Compound	Space group	Case	Method	Surface energy [J/m²]
C54-TiSi2(100) surface	-	7.1 Å slab	PBEsol	2.37
Sc2GaN3(010) surface	Immm	6.8 Å slab	PBE	0.95